Simulation summary

We ran r²SCAN on a random alloy of Ba0.75Ca0.25WO4 [I41/a] and found that its cell volume per atom is 16 Å³ per atom.

We ran r2SCAN+U on a random alloy of Ta2V0.083Ni0.917O6 [P42/mnm] and found that its cell volume per atom is 11 Å³ per atom.

We ran r2SCAN+rVV10 on CoTiTe₄ [P2/m] and found that its cell volume per atom is 25 Å³ per atom.

When a random alloy of Pd₀.₂₃₈Mg₁.₇₆₂Si [Fm3̄m] is calculated with r²SCAN, the cell volume per atom is 20 Å³ per atom.

When a random alloy of Np₀.₅Sc₀.₅N [Fm3̄m] is calculated with r²SCAN, the cell volume per atom is 13 Å³ per atom.

When a random alloy of Y₀.₂₆₇Sn₀.₇₃₃Te [Fm3̄m] is calculated with r2SCAN+rVV10 (remark: The cell didn't keep the structure that is given, since its atoms moved up to 1.8 Å from their sites and it was strained by 9%, so its values are those of a distorted form), the cell volume per atom is 33 Å³ per atom.

When a random alloy of Ni0.625Zn0.375TiO3 [R-3] is calculated with r2SCAN+U, the cell volume per atom is 10 Å³ per atom.

When a random alloy of Sr₀.₅Ba₁.₅Ti₆O₁₃ [C2/m] is calculated with r2SCAN+U, the cell volume per atom is 13 Å³ per atom.